First-principles data

According to r²SCAN, an O vacancy with added H near the interface of amorphous SiO2 on amorphous InGaZnO4 (model 2) (0.5 Å into the amorphous InGaZnO4 from interface 2) (remark: one site in one model; the defect moves or rebonds away from this site; a lower structure may be missing; not checked against measurements) has a binding energy (positive if bound) relative to interstitial H 5.0 Å into the amorphous SiO2, Fermi level at the CBM of amorphous InGaZnO4 of 0.13 eV.